First-principles data

a-InGaZnO4 (cooling rate 3 K/ps), O atom (bonded to 2 In, 1 Ga and 1 Zn; 3.08 Å from the defect) at an O vacancy with one H 2.3 Å away (charge -1; as H on metal; the missing O was bonded to 2 In and 1 Ga; the metals nearest to the vacant site are Ga at 1.4 Å, In at 1.8 Å, In at 2.2 Å, Ga at 3.3 Å and Zn at 3.5 Å)
functional: LAK on r2SCAN geometries
remark: such values missed their lab check; a learned potential made the glass; metals trap two of the electrons, and in HSE06 such forms are almost never as stable as charge +1
oxygen-17 quadrupolar coupling C_Q: 2.48 MHz

bare GaAs(110), surface Ga atom (bonded to 3 As, and to C of the adsorbate; 0.1 Å below the adsorbate-free surface's top heavy atom) beside the adsorbed product of the step AlMe3 → AlMe2* + Me*, coverage 0.74 per nm²
functional: PBEsol ΔSCF on r2SCAN+rVV10 geometries
remark: its lab check passed, but had no case like this; the product may have lower forms
Ga 2p3/2 chemical shift referenced to the substrate's own Ga 2p3/2 line: -0.30 eV

amorphous oxide with a metal composition of In:Ga:Zn = 2:1:3, In atom (with a share of the trapped electrons; neighbours O at 2.13, 2.29, 2.34, 2.56 and 2.57 Å; nearest metal Zn at 2.61 Å; 2.85 Å from the defect) at interstitial H (charge -1; as a hydroxyl; nearest metals Zn at 2.5 Å, Zn at 2.6 Å, Zn at 2.6 Å, Ga at 2.7 Å and In at 2.7 Å)
functional: r2SCAN ΔSCF
remark: not checked against measurements; a learned potential made the glass; it may ionize in a larger cell; metals trap two of the electrons, and in HSE06 such forms are almost never as stable as charge +1; without the cell's charged background, about 0.2 eV higher per unit of positive charge
XPS chemical shift ΔE_b of the In 3d level relative to its mean in the defect-free film: -0.56 eV

amorphous In-Ga-O with In:Ga = 1:5, Ga atom (bonded to 4 O; 3.75 Å from the defect) at interstitial H (charge -1; as H on metal; nearest metals Ga at 1.6 Å, Ga at 2.9 Å, In at 3.4 Å, In at 3.4 Å and Ga at 3.5 Å)
functional: HSE06 on r2SCAN geometries
remark: such values missed their lab check; a learned potential made the glass; usually not the lowest form at this charge
gallium-71 quadrupolar coupling C_Q: -15.7 MHz

surface reaction Al(CH2CHCH2)Cl_ads → AlCl_ads + CH2CHCH2_ads on NiAl(100), Al termination
functional: harmonic transition-state theory on rev-vdW-DF2
remark: this method missed its lab check on barriers; the saddle has no imaginary mode on a rigid slab; the barrier may be too low, as DFT didn't follow the whole path
log10 k_fwd (s⁻¹) at 200 °C: 10.2
log10 k_fwd (s⁻¹) at 300 °C: 10.6
log10 k_fwd (s⁻¹) at 400 °C: 10.8
log10 of the reverse rate coefficient in s⁻¹ per surface site at 300 °C, for unit coverages of the reacting species: 3.8

α-cristobalite SiO2(101) with 4.9 single silanols per nm², reaction Y-O-H* + InMe3 → Y-O-InMe2* + CH4 (next cycle's ligand exchange; following O-H* + YCp3 → O-Y(C5H5)2* + CpH and then O-Y(C5H5)2* + H2O → O-Y(C5H5)(OH)* + CpH and then O-Y(C5H5)(OH)* + H2O → O-Y(OH)2* + CpH; the grafted Y is bonded to three O and one OH of the surface), 1.63 nm² cell
functional: HSE06-D3(BJ)//r2SCAN+rVV10
remark: r2SCAN+rVV10 missed its lab check on barriers; a surface group had already gained or lost an atom, unlike in the equation; the reference surface relaxed to a lower form; the starting fragment isn't quite the equation's
E_a (from the adsorbed state): 1.26 eV
TS energy relative to isolated reactants: 0.06 eV
reverse barrier height measured from the adsorbed product state: 1.18 eV

binding of Br⁻ to [GaBr(H2O)5]²⁺ in aqueous solution to form [GaBr2(H2O)4]⁺ and H2O
functional: r2SCAN-D4/SMD//B3LYP-D4 with no outer waters
remark: the same calculation in ωB97M-V/SMD missed its lab check; the method's mean absolute error on like measurements is 10.1 log units
decadic logarithm of the complexation constant at 25 °C: 7.2

a C vacancy near the interface of SiO2 on 4H-SiC(1-100), 0.2 Å into the 4H-SiC from interface 1, at a site bonded to 1 O + 3 Si
functional: r2SCAN
remark: one site in one model; one charge is only metastable; the defect moves or rebonds away from this site; its rebonding leaves an atom further out short of a bond; the same calculation in HSE06 missed its lab check
Fermi level above the 4H-SiC VBM at which charge states +2 and +1 have equal formation energy: -0.84 eV
Fermi level above the 4H-SiC VBM at which charge states 0 and -1 have equal formation energy: 3.33 eV

an extra S atom in amorphous TaN, in one cell, at the most stable site, with nearby atoms Ta 2.37, Ta 2.43, Ta 2.46, Ta 2.67 Å away, without zero-point energy
functional: PBEsol on rescaled r2SCAN geometries
remark: not checked against measurements; the glass itself settled at a site, which makes this unsure; a most stable site has a host atom moved to another place, and a lower one may have been missed; a learned potential made the glass
solution energy E_sol at the lowest-energy site (per atom, referenced to triplet S2 gas): -2.47 eV

monoclinic ZrO2 (P21/c), Sr on Zr's site next to Ti on Zr's site, charge -2
functional: r2SCAN
remark: such values missed their lab check
O 1s initial-state CLS (binding-energy scale, perfect-crystal reference) of one atom at a distance of 4.3 Å from the defect centre: -0.72 eV

gas-phase insertion reaction of GeH2 with TaBr5 giving Ta(GeH2Br)Br4
functional: ωB97X-D3(BJ)
remark: the bond is only partly broken in the product
Hirshfeld charge on Ta in the product: 0.37 e
Hirshfeld charge on Ge in the product: 0.18 e

bare (010) facet of the β polymorph of Ga2O3, ordered monolayer of the carboxylic acid C7H6O2 (R-COOH → RCOO* + H*, R = phenyl, H* on a surface anion)
functional: optB88-vdW on rev-vdW-DF2 geometries
remark: not checked against measurements; the uncoated surface has a lower, rebuilt form; a small difference, which magnifies errors
reaction energy ΔE_r per molecule inserted into the monolayer (from 1.46 to 2.91 molecules/nm², negative if downhill): -2.6 eV
reaction energy ΔE_r per molecule inserted into the monolayer (from 2.91 to 4.37 molecules/nm², negative if downhill): -2.7 eV